Cu2O3 in Fdd2, no spin
functional: r2SCAN+U
calculated smallest direct band-gap energy Eg,dir: 0.39 eV

tetragonal I1 O9 Ta1 Ti1 V2 in P4/n, tetragonal
functional: r2SCAN+rVV10
bulk modulus K: 42 GPa

tetragonal Al1 P1 Se4 Si1 Zn2 in I-4, tetragonal
functional: DFT-r2SCAN
ρ: 4.36 g/cm3
signed distance to the hull of all other phases (positive above): 21 meV/atom
crystal binding energy relative to isolated atoms: 3.48 eV/atom

rhombohedral B3 Re1 in R-3m, rhombohedral
functional: DFT-r2SCAN
rigidity modulus: 148 GPa
Young modulus: 379 GPa

CsSe4S5 in P-1
functional: DFT-HSE06
calculated smallest direct band-gap energy Eg,dir: 1.43 eV

orthorhombic Ca5 Ge3 Y1 in Imm2, orthorhombic
functional: DFT-r2SCAN
ρ: 3.13 g/cm3
crystal binding energy relative to isolated atoms: 3.61 eV/atom
DOS at EF: 0.479 per eV per atom

tetragonal As1 Ga2 Sb1 in I-42d, tetragonal
functional: r2SCAN+rVV10
bulk modulus K: 64 GPa

tetragonal K2 Li3 Mn1 O4 in I41/acd, tetragonal, neutral vacancy on the O sublattice (VO)
functional: r2SCANh
vacancy-induced change in total magnetic moment: 0.00 μB

NaMgAl13Te20 in P1, (10-1) surface
functional: r2SCAN+rVV10
surface energy: 0.28 J m-2

Al3O3N in R-3m, (10-10) surface
functional: DFT-r2SCAN
surface energy: 2.14 J m-2

orthorhombic O16 Pt3 Zn10 in Pmmm, orthorhombic
functional: DFT-HSE06
calculated smallest direct band-gap energy Eg,dir: 2.87 eV
ρ: 7.80 g/cm3

tetragonal Fe2 Lu1 P2 in I4/mmm, tetragonal
functional: DFT-r2SCAN
calculated Eg: 0.00 eV

Na4YNbO6 in C2
functional: DFT-PBEsol
rigidity modulus: 50 GPa
Young modulus: 124 GPa

tetragonal Ge2 Rb2 Se5 in I-42m, tetragonal
functional: DFT-HSE06
calculated Eg: 2.48 eV

ZrTe2O8 in P2/c
functional: DFT-r2SCAN
enthalpy of formation: -1.67 eV/atom

tetragonal As4 Ga5 in I-4m2, tetragonal
functional: r2SCAN+rVV10
bulk modulus K: 69 GPa